DFT results

Calculations on Sc4Nb2C3O3 [P-3m1] with r2SCAN yield a magnetization M of 0.00 μ_B/atom.
Calculations on LiMoS2 [P-1] with r²SCANh yield a magnetization M of 0.00 μ_B/atom.
Calculations on trigonal IrO6RuTe [P312, no. 149] with r²SCAN+rVV10 yield a magnetization M of 0.11 μ_B/atom.
Calculations on monoclinic Ba2NiO5Pd [C2/m, no. 12] with r²SCAN+U (remark: the magnetic order is undecided) yield a magnetization M of 0.03 μ_B/atom.
Calculations on tetragonal MnN4NiTi2 [I-4m2, no. 119] with r2SCAN yield a magnetization M of 0.00 μ_B/atom.
Calculations on triclinic Mn2O11Si4 [P-1, no. 2] with r²SCAN+U+rVV10 yield a magnetization M of 0.00 μ_B/atom.
Calculations on monoclinic Cu3NbO4 [C2/c, no. 15] with r2SCAN yield a magnetization M of 0.00 μ_B/atom.
Calculations on CoGe2S4 [C2] with r2SCAN yield a magnetization M of 0.00 μ_B/atom.
With r²SCANh, we obtain for β-GaLiO2 a magnetization M of 0.00 μ_B/atom.
Calculations on tetragonal As2Fe4Lu [P42/mnm, no. 136] with r2SCAN yield a magnetization M of 1.50 μ_B/atom.
Calculations on SrAg2As2O7 [C2] with r2SCAN yield a magnetization M of 0.00 μ_B/atom.
With r²SCAN+rVV10, we obtain for monoclinic MgS4ScV [Cm, no. 8] a magnetization M of 0.29 μ_B/atom.
With r²SCAN+U, we obtain for triclinic Cu4FeO6Ti [P1, no. 1] a magnetization M of 0.00 μ_B/atom.
With r2SCAN, we obtain for Mg2ZrAu [P3] a magnetization M of 0.00 μ_B/atom.
With r²SCAN+rVV10, we obtain for cubic CdNi2Pb [Fm-3m, no. 225] a magnetization M of 0.00 μ_B/atom.
With r2SCAN, we obtain for anticotunnite Cs2Se a magnetization M of 0.00 μ_B/atom.
With r2SCAN, we obtain for hexagonal Si6Sn [P63/mmc, no. 194] a magnetization M of 0.00 μ_B/atom.
Calculations on orthorhombic Au2F6O2 [Ibam, no. 72] with r²SCAN+rVV10 yield a magnetization M of 0.00 μ_B/atom.
Calculations on PdF2-type F2Mg with r²SCAN0 yield a magnetization M of 0.00 μ_B/atom.
Calculations on monoclinic NaNdO6PbRh [P21, no. 4] with r2SCAN (remark: 4f moments left out) yield a magnetization M of 0.00 μ_B/atom.
With r2SCAN, we obtain for B2 AuZn a magnetization M of 0.00 μ_B/atom.
Calculations on tetragonal GaSe2Tl [I-4m2, no. 119] with r²SCAN+rVV10 yield a magnetization M of 0.00 μ_B/atom.
Calculations on β-O2Te [Pbca, no. 61] with HSE06+D3 yield a magnetization M of 0.00 μ_B/atom.
Calculations on orthorhombic Ni2O5PdSn [Pmm2, no. 25] with r²SCAN+U+rVV10 yield a magnetization M of 0.00 μ_B/atom.
With r²SCAN+rVV10, we obtain for trigonal Mg5P2Te2 [P-3m1, no. 164] a magnetization M of 0.00 μ_B/atom.
Calculations on orthorhombic FeO5ScZn2 [Pmc21, no. 26] with r²SCAN+U yield a magnetization M of 0.00 μ_B/atom.
Calculations on monoclinic HfNa3O5Tb [P2/c, no. 13] with r2SCAN (remark: 4f moments left out) yield a magnetization M of 0.00 μ_B/atom.
With r2SCAN, we obtain for Cu2MnAl-type FeGaTi2 a magnetization M of 0.20 μ_B/atom.
With r²SCAN+U, we obtain for tetragonal AlCoMg30O32 [P4/mmm, no. 123] (remark: the magnetic order is undecided) a magnetization M of 0.03 μ_B/atom.
With r2SCAN, we obtain for Ga2NbO5 [P1] a magnetization M of 0.00 μ_B/atom.
Calculations on monoclinic MnSe3Zr [P21/m, no. 11] with r²SCAN+rVV10 yield a magnetization M of 0.00 μ_B/atom.
With r2SCAN, we obtain for hexagonal InPd3Si4 [P6/mmm, no. 191] a magnetization M of 0.00 μ_B/atom.